Calculated properties

Crystal & Space group & System & Theory & Remark & Result & expt. \\
\hline
Sn$_8$Pd$_{40}$TaY$_7$ & I4/mmm & - & r²SCAN & - & G-modulus 52 GPa; modulus of elasticity in tension 138 GPa & - \\
InRhLi$_2$ & F$\bar{4}$3m & - & r²SCAN & - & incompressibility 78 GPa & - \\
CrB-type TaB & - & face: (1 1 1), rich: B & r²SCAN & - & (111) surface energy γ for the lowest-energy termination at the boron-rich limit 3.30 J m-2; Φ of the (111) surface (lowest-energy termination, B-rich limit) 4.33 eV & - \\
In$_2$CdPd$_2$ & P$\bar{3}$m1 & (0001) slab & r²SCAN & - & r2SCAN molecular adsorption energy of H$_2$S -0.20 eV & - \\
CuPt-ordered In2SbAs & R3m & - & r²SCAN+rVV10 & - & G-modulus 24 GPa; modulus of elasticity in tension 63 GPa & - \\
realgar (As4S4) & P21/c & Ru on As's site & the study of a defect (r²SCAN+rVV10, against HSE06's band edges) & - & E$_{form}$ (mid-gap Fermi level, growth conditions favoring the defect) 2.76 eV & - \\
AuCaSb & F$\bar{4}$3m & - & r²SCAN & - & incompressibility 64 GPa & - \\
Bi$_3$Ga$_3$Zr$_{10}$ & P$\bar{6}$2m & - & r²SCAN & - & G-modulus 54 GPa; modulus of elasticity in tension 139 GPa & - \\
SnTi$_3$O$_8$ & P2/m & - & r²SCAN & - & self-trapping energy of the hole polaron 0.17 eV; self-trapped hole level depth 1.16 eV & - \\
zinc-blende GeSi & F$\bar{4}$3m & - & HSE06 & - & computed minimum direct band gap 2.54 eV; computed electronic band gap E$_g$ with SOC included 1.03 eV & Si0.5Ge0.5 (alloy, amorphous): optical gap 1.45 eV (film, hydrogenated a-Si,Ge:H, about 50 at.% Ge, glow discharge, Tauc plot) \\
BiCrSb14Te24 & Cm & gap: HSE06, wavelength: 589, thickness: 500 & r²SCAN+rVV10 & - & computed Kane energy at the minimum direct band gap 0.11 eV & - \\
BaAs$_2$Se$_4$ & P2$_1$/c & - & derived from HSE06, and from the study of doping limits (r²SCAN+rVV10, against HSE06's band edges) & - & energy span from the hole-doping limit to the electron-doping limit 1.01 eV & - \\
MoGaN$_2$ & P6$_3$mc & - & r²SCAN & - & formation energy per atom -0.22 eV per atom & - \\
Ba8Ta7O24 & P-3m1 & (0001) surface & RPBE & - & RPBE adsorption energy of C 6.49 eV & - \\
Cs24Cr7O25(SO3) & P1 & - & HSE06 & the magnetic order is undecided & highest magnetic moment on any atom 1.49 μ_B; μ_0M_s 0.02 T; energy of the lowest non-ferromagnetic order relative to the ferromagnetic state -27 meV per magnetic atom & - \\
SnInPt$_6$ & Fm$\bar{3}$m & - & r²SCAN & - & atomic volume 16.2 Å^3/atom & - \\